First-principles data

[rev-vdW-DF2] WTi2SnS8 in C2/m, neutral W interstitial, 36-atom cell: electronic density of states near the Fermi level (within about 0.4 eV) = 0.344 states/eV per atom
[PBEsol] Ta2Si in Pnma, Ti substituting for Ta (10-fold site), 1 in 16: electronic density of states near the Fermi level (within about 0.4 eV) = 0.347 states/eV per atom
[MS0] SrNiGa3 in I4mm, Si substituting for Ga (6-fold site), 16.7% Si: electronic density of states near the Fermi level (within about 0.4 eV) = 0.447 states/eV per atom
[MS-B86bl] Co3Ag2Cu3 in P3m1, Pt substituting for Cu (site 2 of 3), 16.7% Pt: electronic density of states near the Fermi level (within about 0.4 eV) = 0.600 states/eV per atom, degree of spin polarisation around EF = -49.49 %, net spin magnetic moment per cell = 11.17 Bohr magnetons, maximum site-projected spin moment = 1.984 Bohr magnetons
[TM] Pd6NiAg intermetallic in P4/mmm, neutral palladium on the silver site (Pd_{Ag}), supercell of 32 atoms: electronic density of states near the Fermi level (within about 0.4 eV) = 1.266 states/eV per atom, degree of spin polarisation around EF = -34.04 %, net spin magnetic moment per cell = 10.26 Bohr magnetons, maximum site-projected spin moment = 1.021 Bohr magnetons
[r2SCAN] Sc4Ag2InAl intermetallic in R-3m, neutral scandium vacancy (V_{Sc}) (next to 4 Ag, 1 Al, 3 In and 6 Sc), supercell of 32 atoms: electronic density of states near the Fermi level (within about 0.4 eV) = 0.726 states/eV per atom
[PBEsol] MnPt3 intermetallic in P6_3/mmc: electronic density of states near the Fermi level (within about 0.4 eV) = 0.902 states/eV per atom, degree of spin polarisation around EF = 37.46 %, maximum site-projected spin moment = 3.702 Bohr magnetons; vs measured: MnPt3 (Pm-3m): ordered moment 3.72 μB (for Mn, Mn site, incompletely ordered alloy, polarized neutron diffraction)
[r²SCAN+rVV10] manganese vanadium boride Mn7VB8 in C2, near configuration: electronic density of states near the Fermi level (within about 0.4 eV) = 0.387 states/eV per atom, degree of spin polarisation around EF = 12.91 %, net spin magnetic moment per cell = 29.98 Bohr magnetons, maximum site-projected spin moment = 2.371 Bohr magnetons
[HSE06] Sc2Ag3 intermetallic in I4/mmm, neutral scandium on the silver site (Sc_{Ag}) (next to 6 Ag and 8 Sc), supercell of 25 atoms: electronic density of states near the Fermi level (within about 0.4 eV) = 0.524 states/eV per atom
[r²SCAN+D3(BJ)] Sb8Te3 in C2/m, neutral antimony vacancy (V_{Sb}) (site 2 of 4), supercell of 33 atoms: electronic density of states near the Fermi level (within about 0.4 eV) = 0.278 states/eV per atom
[HSE12] Cs2Cd2AsBi in P4mm: electronic density of states near the Fermi level (within about 0.4 eV) = 0.033 states/eV per atom
[rVV10] W3SnS7Se in P3m1, Bi substituting for S (site 7 of 7), 1 in 21: electronic density of states near the Fermi level (within about 0.4 eV) = 0.231 states/eV per atom